Calculated properties

| Formula | Symmetry | System | Method | Result |
|---|---|---|---|---|
| Ni-Ti compound NiTi | P31m, #157 | at 8 GPa | PBEsol | density of states within about 0.4 eV of the Fermi level 1.125 states/eV per atom; largest spin moment on one atom 0.001 μB |
| MoTaCN | P3m1, #156 | P3m1-type order, 6% pairs of dissimilar atoms | r²SCAN | density 11.73 g/cm³; mean distance to the nearest neighbour 2.201 Å; lattice constant a 2.939 Å; lattice constant c 22.92 Å |
| scandium chromium nitride Sc3CrN4 | P2/c, #13 | at the lattice parameters of Sc3MoN4 | HSE06 | net magnetic moment 0.38 μB per atom |
| Al2In4N3Sb3 | P3m1, #156 | - | LDA | density of states within about 0.4 eV of the Fermi level 0.321 states/eV per atom |
| rubidium iron fluoride RbFeF6 | R-3, #148 | - | PET-OMat-S (machine-learned potential) | bulk modulus 14 GPa |
| zinc cadmium oxide ZnCd5O6 | P31m, #157 | - | HSE06 | computed smallest direct gap 1.227 eV |
| TiTa2SiC4 | P3m1, #156 | - | r²SCAN | volume 12.9 Å³ per atom |
| Na3TeF | Pm-3m, #221 | +1% (001) biaxial strain | DSH | computed smallest direct gap 4.070 eV |
| ErTeBr | Pmmn, #59 | at the lattice parameters of ErSeBr | rVV10 | net magnetic moment 0.92 μB per atom |
| Hf6GeAs2 | P3, #143 | - | PBEsol | volume 18.7 Å³ per atom |
| Nb-Ru-Co compound Nb3Ru5Co4 | Pmmm, #47 | - | MACE-MPA-0 (machine-learned potential) | formation energy -0.11 eV per atom |
| Pt3TiS3Te4Se | Cm, #8 | - | TM | density of states within about 0.4 eV of the Fermi level 0.269 states/eV per atom |